Calculated properties

the Ar + Hg system (two neutral atoms in free space) (lowest electronic state obtained, classical binary collision, repulsive part of the potential only, mercury on argon at rest, incident energy in the lab frame) was studied in scalar-relativistic r2SCAN (remark: not checked against measurements), where its −(1/N)(dE/dx)_n at E = 602 eV equals 766 eV Å², its −(1/N)(dE/dx)_n at E = 1806 eV equals 1400 eV Å², its −(1/N)(dE/dx)_n at E = 6021 eV equals 2530 eV Å² and its −(1/N)(dE/dx)_n at E = 18064 eV equals 3920 eV Å².

the Si + Cs system (two neutral atoms in free space) (lowest electronic state obtained, classical binary collision, repulsive part of the potential only, silicon on cesium at rest, incident energy in the lab frame) was studied in scalar-relativistic r2SCAN (remark: not checked against measurements), where its −(1/N)(dE/dx)_n at E = 121 eV equals 164 eV Å², its −(1/N)(dE/dx)_n at E = 363 eV equals 277 eV Å², its −(1/N)(dE/dx)_n at E = 1211 eV equals 452 eV Å² and its −(1/N)(dE/dx)_n at E = 3634 eV equals 637 eV Å².

the Ga + Nb system (two neutral atoms in free space) (lowest electronic state obtained, classical binary collision, repulsive part of the potential only, gallium on niobium at rest, incident energy in the lab frame) was studied in scalar-relativistic r2SCAN (remark: not checked against measurements), where its −(1/N)(dE/dx)_n at E = 175 eV equals 364 eV Å², its −(1/N)(dE/dx)_n at E = 525 eV equals 674 eV Å², its −(1/N)(dE/dx)_n at E = 1750 eV equals 1220 eV Å² and its −(1/N)(dE/dx)_n at E = 5251 eV equals 1980 eV Å².

Within scalar-relativistic r2SCAN, the Fe + Sb system (two neutral atoms in free space) (lowest electronic state obtained, classical binary collision, repulsive part of the potential only, antimony on iron at rest, incident energy in the lab frame) (remark: not checked against measurements) is found to have a −(1/N)(dE/dx)_n at E = 318 eV of 610 eV Å², a −(1/N)(dE/dx)_n at E = 954 eV of 1150 eV Å², a −(1/N)(dE/dx)_n at E = 3180 eV of 2030 eV Å² and a −(1/N)(dE/dx)_n at E = 9541 eV of 3230 eV Å².

the Cr + Sb system (two neutral atoms in free space) (lowest electronic state obtained, classical binary collision, repulsive part of the potential only, antimony on chromium at rest, incident energy in the lab frame) was studied in scalar-relativistic r2SCAN (remark: not checked against measurements), where its −(1/N)(dE/dx)_n at E = 334 eV equals 646 eV Å², its −(1/N)(dE/dx)_n at E = 1003 eV equals 1190 eV Å², its −(1/N)(dE/dx)_n at E = 3342 eV equals 2050 eV Å² and its −(1/N)(dE/dx)_n at E = 10025 eV equals 3220 eV Å².

Within scalar-relativistic r2SCAN, the Sn + Sb system (two neutral atoms in free space) (lowest electronic state obtained, classical binary collision, repulsive part of the potential only, antimony on tin at rest, incident energy in the lab frame) (remark: not checked against measurements) is found to have a −(1/N)(dE/dx)_n at E = 203 eV of 561 eV Å², a −(1/N)(dE/dx)_n at E = 608 eV of 1100 eV Å², a −(1/N)(dE/dx)_n at E = 2026 eV of 2100 eV Å² and a −(1/N)(dE/dx)_n at E = 6077 eV of 3400 eV Å².

Within scalar-relativistic r2SCAN, the Tc + Ir system (two neutral atoms in free space) (lowest electronic state obtained, classical binary collision, repulsive part of the potential only, technetium on iridium at rest, incident energy in the lab frame) (remark: not checked against measurements) is found to have a −(1/N)(dE/dx)_n at E = 151 eV of 325 eV Å², a −(1/N)(dE/dx)_n at E = 453 eV of 668 eV Å², a −(1/N)(dE/dx)_n at E = 1509 eV of 1340 eV Å² and a −(1/N)(dE/dx)_n at E = 4528 eV of 2260 eV Å².

Within scalar-relativistic r2SCAN, the C + In system (two neutral atoms in free space) (lowest electronic state obtained, classical binary collision, repulsive part of the potential only, indium on carbon at rest, incident energy in the lab frame) (remark: not checked against measurements) is found to have a −(1/N)(dE/dx)_n at E = 1056 eV of 485 eV Å², a −(1/N)(dE/dx)_n at E = 3168 eV of 834 eV Å², a −(1/N)(dE/dx)_n at E = 10559 eV of 1350 eV Å² and a −(1/N)(dE/dx)_n at E = 31678 eV of 1770 eV Å².

the Co + Cd system (two neutral atoms in free space) (lowest electronic state obtained, classical binary collision, repulsive part of the potential only, cobalt on cadmium at rest, incident energy in the lab frame) was studied in scalar-relativistic r2SCAN (remark: not checked against measurements), where its −(1/N)(dE/dx)_n at E = 152 eV equals 295 eV Å², its −(1/N)(dE/dx)_n at E = 457 eV equals 546 eV Å², its −(1/N)(dE/dx)_n at E = 1524 eV equals 981 eV Å² and its −(1/N)(dE/dx)_n at E = 4573 eV equals 1600 eV Å².

Within scalar-relativistic r2SCAN, the K + Tc system (two neutral atoms in free space) (lowest electronic state obtained, classical binary collision, repulsive part of the potential only, potassium on technetium at rest, incident energy in the lab frame) (remark: not checked against measurements) is found to have a −(1/N)(dE/dx)_n at E = 140 eV of 225 eV Å², a −(1/N)(dE/dx)_n at E = 420 eV of 415 eV Å², a −(1/N)(dE/dx)_n at E = 1399 eV of 736 eV Å² and a −(1/N)(dE/dx)_n at E = 4198 eV of 1080 eV Å².

the Fe + Ga system (two neutral atoms in free space) (lowest electronic state obtained, classical binary collision, repulsive part of the potential only, iron on gallium at rest, incident energy in the lab frame) was studied in scalar-relativistic r2SCAN (remark: not checked against measurements), where its −(1/N)(dE/dx)_n at E = 180 eV equals 314 eV Å², its −(1/N)(dE/dx)_n at E = 540 eV equals 583 eV Å², its −(1/N)(dE/dx)_n at E = 1801 eV equals 1010 eV Å² and its −(1/N)(dE/dx)_n at E = 5403 eV equals 1560 eV Å².

the H + Pd system (two neutral atoms in free space) (lowest electronic state obtained, classical binary collision, repulsive part of the potential only, hydrogen on palladium at rest, incident energy in the lab frame) was studied in scalar-relativistic r2SCAN (remark: not checked against measurements), where its −(1/N)(dE/dx)_n at E = 101 eV equals 1.91 eV Å², its −(1/N)(dE/dx)_n at E = 303 eV equals 2.87 eV Å², its −(1/N)(dE/dx)_n at E = 1009 eV equals 3.46 eV Å² and its −(1/N)(dE/dx)_n at E = 3028 eV equals 3.31 eV Å².

the Ar + Au system (two neutral atoms in free space) (lowest electronic state obtained, classical binary collision, repulsive part of the potential only, gold on argon at rest, incident energy in the lab frame) was studied in scalar-relativistic r2SCAN (remark: not checked against measurements), where its −(1/N)(dE/dx)_n at E = 593 eV equals 723 eV Å², its −(1/N)(dE/dx)_n at E = 1779 eV equals 1350 eV Å², its −(1/N)(dE/dx)_n at E = 5931 eV equals 2490 eV Å² and its −(1/N)(dE/dx)_n at E = 17792 eV equals 3850 eV Å².

the Ca + Hg system (two neutral atoms in free space) (lowest electronic state obtained, classical binary collision, repulsive part of the potential only, calcium on mercury at rest, incident energy in the lab frame) was studied in scalar-relativistic r2SCAN (remark: not checked against measurements), where its −(1/N)(dE/dx)_n at E = 120 eV equals 155 eV Å², its −(1/N)(dE/dx)_n at E = 360 eV equals 285 eV Å², its −(1/N)(dE/dx)_n at E = 1200 eV equals 522 eV Å² and its −(1/N)(dE/dx)_n at E = 3599 eV equals 822 eV Å².

Within scalar-relativistic r2SCAN, the Sc + Zr system (two neutral atoms in free space) (lowest electronic state obtained, classical binary collision, repulsive part of the potential only, scandium on zirconium at rest, incident energy in the lab frame) (remark: not checked against measurements) is found to have a −(1/N)(dE/dx)_n at E = 149 eV of 265 eV Å², a −(1/N)(dE/dx)_n at E = 448 eV of 490 eV Å², a −(1/N)(dE/dx)_n at E = 1493 eV of 859 eV Å² and a −(1/N)(dE/dx)_n at E = 4478 eV of 1250 eV Å².

the V + Br system (two neutral atoms in free space) (lowest electronic state obtained, classical binary collision, repulsive part of the potential only, bromine on vanadium at rest, incident energy in the lab frame) was studied in scalar-relativistic r2SCAN (remark: not checked against measurements), where its −(1/N)(dE/dx)_n at E = 257 eV equals 483 eV Å², its −(1/N)(dE/dx)_n at E = 771 eV equals 884 eV Å², its −(1/N)(dE/dx)_n at E = 2569 eV equals 1500 eV Å² and its −(1/N)(dE/dx)_n at E = 7706 eV equals 2210 eV Å².